Simulation summary

crystal  space group  case  theory  non-dissociative H$_2$O adsorption energy with the r2SCAN functional [eV]
Cu$_2$Au  Cmcm  (131) facet  r2SCAN meta-GGA  -0.37